Calculated properties

NaPbIrH6 [F-43m, no. 216] / hybrid DFT (HSE06) / theoretical energy gap 2.95 eV
TbIr2Ge2, (100)-oriented film, thickness ~8 Å, Pt replacing the outermost Ir atoms / DFT (PBEsol) / theoretical energy gap 0.00 eV